Computed values

gaseous ClO3, name: chlorine trioxide | binary-encounter-Bethe (BEB) theory on Hartree-Fock orbitals with an ωB97M-V threshold (remark: not checked against measurements) | electron-impact TICS at 15 eV 0.111 Å² | electron-impact TICS at 20 eV 0.834 Å² | electron-impact TICS at 30 eV 2.59 Å² | electron-impact TICS at 50 eV 4.61 Å² | electron-impact TICS at 70 eV 5.46 Å² | electron-impact TICS at 100 eV 5.80 Å²
amorphous mixed oxide of indium, gallium and zinc in the atomic proportions 1:2:1, O atom (neighbours In at 2.05 Å (which has 6 O), In at 2.10 Å (5 O), In at 2.19 Å (6 O), In at 2.28 Å (5 O)), undefected host, quenched structure no. 3, broadening width 1 eV, energies corrected to reproduce the experimental peak in ZnO | LAK with a full core hole on r2SCAN geometries (remark: such values missed their lab check; a learned potential made the glass) | O K-edge absorption onset at a cross section of 0.25 Mb 531.84 eV | intensity-weighted mean energy of the O K-edge absorption (528–548 eV) 538.38 eV | E_peak (O K-edge XAS, peak 1 of 3) 533.5 eV | O K-edge NEXAFS peak energy (2nd peak out of 3) 537.4 eV | O K-edge photoabsorption peak location (no. 3 of 3) 540.8 eV
zircon-type HfO₄Si, Sb(Hf), lowest-energy structure taken separately for each charge | DFT-r2SCAN (remark: not checked against measurements) | relaxation volume at charge -1, Fermi level at the top of the valence band 11.4 Å3 | charge-state -1 relaxation volume, Fermi level pinned to the conduction band edge 7.5 Å3 | ∂E^f/∂ε_biax, (001) plane, tensile ε > 0, q = -1, EF = VBM -218 meV/% | strain derivative of the defect formation energy under uniaxial tension along [100], charge state -1, Fermi level at the VBM -104 meV/%
a bilayer of MoSSe (Se-Mo-S from the bottom) on WSe2 in AbA AbA stacking, sites lettered from the bottom, anions in capitals, strained to a common lattice | r2SCAN+rVV10 (remark: not checked against measurements) | total energy referenced to the AbA BcB-stacked structure 67.03 meV per unit cell | vertical distance between the nearest atomic planes of adjacent layers 3.876 Å | electrostatic potential offset between vacuum plateaus (top minus bottom) -740.0 mV
gas-phase ion-pair formation e⁻ + BH2(NMe2) → BH(NMe2)⁺ + H⁻ + e⁻ | CCSD(T)//ωB97X-D3(BJ) (remark: not checked against measurements) | thermochemical threshold at 0 K 10.18 eV
non-crystalline In-Zn oxide of metal composition In:Zn = 1:3, O atom (bonded to 1 In and 3 Zn; 3.05 Å from the defect) at an O vacancy (charge +2; the missing O was bonded to 1 In and 3 Zn; nearest metals Zn at 1.9 Å, In at 2.6 Å, Zn at 2.7 Å, Zn at 2.7 Å and Zn at 3.1 Å) | DFT-r2SCAN (remark: such values missed their lab check; a learned potential made the glass) | NQCC C_Q for ¹⁷O -2.14 MHz | η (EFG) 0.57
4H-CSi in P6₃mc, Zn(Si), 4H structure, hexagonal Si lattice site, charge-neutral, spin moment 2 μB per defect, 1×10²⁰ defects per cm³, orientation-averaged | PBEsol (partly with r2SCAN force constants) + T-matrix and Boltzmann transport (remark: the same calculation in r2SCAN missed its lab check; leaves out scattering by the defect's spin or reorientation; rough, as its electronic state depends on the k-points; sensitive to a small gap between the defect's levels) | lattice thermal conductivity (T = 300 K, boundary mean free path Λb = 20 nm) 23.0 W/mK | lattice thermal conductivity (T = 300 K, boundary mean free path Λb = 100 nm) 46.1 W/mK | lattice thermal conductivity (T = 300 K, boundary mean free path Λb = 1000 nm) 78.7 W/mK
gaseous ZnEt2(NH3), name: amminediethylzinc | ωB97X-D3(BJ) | Zn partial atomic charge (Hirshfeld) 0.41 e | q_Hirshfeld per Et ligand -0.29 e | Hirshfeld charge on the NH3 ligand 0.17 e
amorphous In-Ga-Zn oxide (In:Ga:Zn = 1:3:6), O atom (bonded to 2 Ga and 2 Zn; 3.52 Å from the defect) at interstitial H (charge -1; as a hydroxyl; nearest metals Zn at 2.5 Å, Zn at 2.6 Å, Zn at 2.7 Å, Ga at 2.8 Å and Ga at 2.8 Å) | DFT-r2SCAN (remark: not checked against measurements; a learned potential made the glass; metals trap two of the electrons, and in HSE06 such forms are almost never as stable as charge +1; without the cell's charged background, about 0.2 eV higher per unit of positive charge; with the core hole its sign may differ) | O 1s XPS binding energy shift (initial-state approximation) referenced to the mean of all O sites in the defect-free film 0.27 eV | initial-state oxygen 1s core-electron binding energy minus that of the same atom without the defect 0.09 eV
bare AlN(10-10), band of the antisymmetric deformation of CH3 bonded to Si (mixed with the antisymmetric deformation of CH3 bonded to Al and Si; 4 modes per cell) at the reacting site after the step SiMe3(NMe2) → SiMe3* + NMe2*, 0.9 nm² cell | rev-vdW-DF2 (remark: the product may have lower forms) | harmonic vibrational frequency (intensity-weighted average) 1394 cm-1
antiparallel bilayer of WSi2N4 on MoSi2N4 with its upper layer shifted 7/12 of the cell's long diagonal from AbBcBbA AcCbCcA stacking, sites lettered from the bottom, anions in capitals, strained to a common lattice, AbBcBbA BaAcAaB is at 1/3 | r2SCAN+rVV10 (remark: not checked against measurements) | energy relative to AbBcBbA BaAcAaB stacking 40.51 meV per unit cell | vertical distance between the nearest atomic planes of adjacent layers 3.132 Å | electrostatic potential offset between vacuum plateaus (top minus bottom) 0.5 mV
dissociation of adsorbed CH₃C(O)CHCCH₂ into adsorbed CH₃C(O)CHCCH and H on Mo(321) | RPBE//rev-vdW-DF2 (remark: not checked against measurements) | reaction energy for separately adsorbed reactants and products -1.26 eV
free pair of neutral lithium and gallium atoms, lowest unrestricted SCF solution located | scalar-relativistic r2SCAN | net unpaired electron count at an internuclear distance of 0.3 Å 2 | net unpaired electron count at an internuclear distance of 0.35 Å 2 | net unpaired electron count at an internuclear distance of 0.4 Å 2 | net unpaired electron count at an internuclear distance of 0.45 Å 2 | net unpaired electron count at an internuclear distance of 0.5 Å 2 | net unpaired electron count at an internuclear distance of 0.6 Å 2
rhombohedral perovskite AlLaO₃, V(O), lowest-energy structure taken separately for each charge | DD-r2SCAN (remark: not checked against measurements) | transition level ε(+/2+) measured from the VBM 3.97 eV
the reaction CNC* → CN* + C* on Co(0001) | rev-vdW-DF2 | stretched N-C bond length in the TS geometry (bond breaking) 1.82 Å | modulus of the imaginary harmonic frequency of the transition structure on a rigid slab 367 cm-1 | Bader charge on the adsorbate in the transition state (net) -1.10 e | ZPE correction to Ea,fwd -0.04 eV
amorphous mixed oxide of indium, gallium and zinc in the atomic proportions 5:1:6, O atom (bonded to 1 In and 3 Zn; 3.24 Å from the defect) at interstitial H (charge -1; as a hydroxyl; nearest metals In at 2.5 Å, In at 2.6 Å, Zn at 2.6 Å, Zn at 2.7 Å and In at 2.9 Å) | DFT-r2SCAN (remark: such values missed their lab check; a learned potential made the glass; it may ionize in a larger cell; metals trap two of the electrons, and in HSE06 such forms are almost never as stable as charge +1; includes a lasting rearrangement of the glass; the sign means little, as η is near 1) | NQCC C_Q for ¹⁷O -1.84 MHz | η (EFG) 1
initially bare bixbyite In2O3(111), after adsorbing 20.3 H per nm², removal of one surface atom as H2O(g), 1.78 nm² cell | RPBE//r2SCAN+rVV10 (remark: not checked against measurements; a rebuilt layer, which a real surface needn't reach; an upper bound; electrons probably enter the slab's conduction band, so it's sensitive to the cell and method) | ΔE_rem (minimum over sites found, any ligands supplied by the surface) 0.27 eV
[Sc(NO₃)(H₂O)₅]²⁺ in aqueous solution, pentagonal bipyramidal, singlet, ligand bound by 2 O; ligand, in any protonation state: nitrate | B3LYP-D4/C-PCM with no outer waters | maximum harmonic frequency ω_max 3827 cm-1
Σ = 9 (111)_1/(1̄1̄5)_2 asymmetrical tilt boundary about [11̄0] in f.c.c. copper | DFT-r2SCAN (remark: a lower structure may exist; may depend on the cell's size) | largest interstitial void radius, measured to the nearest nucleus 1.91 Å
NbCl₅ on an otherwise clean Rh(111) surface, non-dissociative adsorption, θ = 1.01 nm⁻² | vdW-DF2 (remark: the same calculation in r2SCAN+rVV10 missed its lab check; at best metastable, as a reacted form is lower in r2SCAN+rVV10) | adsorption energy, negative when adsorption is favourable -1.99 eV
splitting of Ru(CH₃)(CO)₂* into co-products Ru(CH₃)(CO)* and CO* on the (0001) face of ruthenium | rev-vdW-DF2 (remark: this method missed its lab check) | Ea from the adsorbed reactant 0.30 eV
amorphous SiO2 with 2.1 OSiMe3 and 2.1 OH per nm², O atom (in O4Ru; bonded to Ru; one of 2 alike) of reacted RuO4 (turned into CH3O4Ru (with CH3 from the slab, on Si)), adsorption density 0.69 nm⁻² | PBEsol ΔSCF on r2SCAN+rVV10 geometries (remark: not checked against measurements; one small patch, and a learned potential made the glass; the surface is metastable, as it has a lower form; other products may be lower) | O 1s XPS chemical shift referenced to the O atom bonded to Ru in the free RuO₄ molecule -2.89 eV
otherwise bare Si(001)-2×1 with one Sn atom paired with the first atom in its dimer, reaction Cl* + H* → HCl(g) (recombinative desorption) at neighbouring atoms of two dimers in one row (Si-Cl and Si-H), 2.36 nm² simulation cell | HSE06-D3(BJ)//r2SCAN+rVV10 (remark: not checked against measurements) | ΔE to the non-interacting products (reaction energy) 2.63 eV
gaseous [NbCl5]2, name: niobium pentachloride dimer | PBE0-D3(BJ)//ωB97X-D3(BJ) (remark: not checked against measurements) | vertical ionization potential 10.47 eV | adiabatic ionization energy 9.58 eV | vertical electron affinity (VEA) 3.40 eV | electron affinity (adiabatic) 3.71 eV | E(neutral) − E(anion) at the anion's equilibrium geometry 3.98 eV